DFT results

DFT-PBEsol predicts that MoW4Ta (space group #164) has an elastic constant C33 of 471.9 GPa, an elastic constant C44 of 146.9 GPa, a Drude plasma energy (mean over directions) of 7.186 eV, a Drude plasma energy (along c) of 6.972 eV, a resistivity times mean free path, ρλ (mean over directions) of 8.846 10⁻¹⁶ Ω m² and a resistivity times mean free path, ρλ (in the basal plane) of 8.704 10⁻¹⁶ Ω m².
DFT-PBEsol predicts that SrSe3 (space group #113) has an elastic constant C33 of 71.80 GPa, an elastic constant C44 of 26.85 GPa, a Poisson's ratio (Hill average) of 0.233, a longitudinal speed of sound in a polycrystal of 3.729 km/s, a transverse speed of sound in a polycrystal of 2.200 km/s and an elastic Debye temperature of 249.5 K.
DFT-PBEsol gives Cu5InTe (space group P4/mmm) an elastic constant C33 of 158.7 GPa, an elastic constant C44 of 44.01 GPa, a Poisson's ratio (Hill average) of 0.357, a longitudinal speed of sound in a polycrystal of 4.208 km/s, a transverse speed of sound in a polycrystal of 1.985 km/s and an elastic Debye temperature of 266.8 K.
DFT-HSE06 predicts that VMo7 (space group P4/mmm) has an elastic constant C33 of 524.5 GPa, an elastic constant C44 of 107.5 GPa, a Poisson's ratio (Hill average) of 0.298, a longitudinal speed of sound in a polycrystal of 6.781 km/s, a transverse speed of sound in a polycrystal of 3.640 km/s and an elastic Debye temperature of 489.6 K.